Mo(110) with 25% of its top-layer atoms replaced by Ge by r2SCAN+rVV10 (remark: the added element's arrangement is assumed) -> vacuum work function 4.54 eV
the gas-phase dissociation SiCl(NH2)⁻ → SiCl⁻ + NH2 by ωB97M-V//ωB97X-D3(BJ) (remark: not checked against measurements) -> reaction energy for dissociation at 0 K 3.53 eV
HexSH adsorbed on dried amorphous SiO2, with strained, exposed Si and 1.4 free OH per nm², coverage 0.69 per nm², intact by r2SCAN+rVV10 (remark: this method missed its lab check; one small patch, and a learned potential made the glass; the surface is metastable, as it has a lower form) -> energy of adsorption, negative when adsorption is favorable -1.27 eV
TaN (tantalum nitride) (P-6m2, no. 187), Ag diffusion by exchange with a vacancy, on Ta's site, paired with a vacancy of Ta by optB86b-vdW on r2SCAN geometries (remark: the same calculation in r2SCAN missed its lab check) -> activation energy for diffusion with a frozen-in vacancy concentration 2.44 eV
second intermediate in the aqueous cleavage of the Hf-N bond of Hf(NH2)3-NHHf(NH2)3 (a cluster model of a nitrogen-rich nitride of Hf) by HF2⁻, 3 further explicit waters, etchant at 1 mol/L, a path on which the metal first binds the new group; at this point: with the bond whole and a new group other than water on the metal by ωB97M-V/SMD//B3LYP-D4 -> Wiberg index of the scissile Hf–N bond to the leaving group 0.47, IAO charge on the central Hf atom 1.67 e, IAO charge on the leaving N -0.94 e
β-Si3N4(0001) surface with OH and NH densities of 6.0 and 6.0 nm⁻², respectively, reaction O-H* + Ru(cymene)(chd) → O-Ru(cymene)(chd·H)* (Ru(cymene)(chd) = (1,3-cyclohexadiene)(p-cymene)ruthenium), 1.50 nm² cell, gas at 10 Pa by transition-state theory on r2SCAN+rVV10 (remark: this method missed its lab check on sticking probabilities; a lower path may exist; the slab has a lower form) -> Arrhenius Ea of the reaction from the adsorbed state at 250 °C 1.53 eV, log10(A / s⁻¹) for the reaction from the adsorbed state at 250 °C 13.1, log10 k_fwd (k_fwd in s⁻¹, adsorbed reactant) at 250 °C -1.6, log10 of the rate constant of the reverse reaction in s⁻¹ at 250 °C 4.8, log10 of the gross forward rate per site in s⁻¹ at 250 °C, not corrected for the reverse reaction -8.8
a-In–Ga–Zn–O with cation ratio In:Ga:Zn = 2:1:1, O atom (bonded to 2 In and 1 Ga; 3.30 Å from the defect) at an O vacancy (charge +2; the missing O was bonded to 3 In and 1 Zn; nearest metals Zn at 2.1 Å, In at 2.2 Å, In at 2.8 Å, In at 2.9 Å and Ga at 3.1 Å) by HSE06 on r2SCAN geometries (remark: such values missed their lab check; a learned potential made the glass; includes a lasting rearrangement of the glass) -> C_Q (e²qQ/h) of ¹⁷O 5.25 MHz
the gas-phase reaction CoCp(CO) + Si(NH2)(OSiH3)3 → CoH(NHSi(OSiH3)3)Cp(CO), second reactant: a molecular model of an amino group on oxide; surface modeled: silicon oxynitride by ωB97M-V//ωB97X-D3(BJ) -> singlet-path transmission coefficient κ (Eckart tunneling, highest TS, 100 °C) 2.2, singlet-path transmission coefficient κ (Eckart tunneling, highest TS, 200 °C) 1.6, singlet-path transmission coefficient κ (Eckart tunneling, highest TS, 300 °C) 1.4, singlet-path transmission coefficient κ (Eckart tunneling, highest TS, 400 °C) 1.3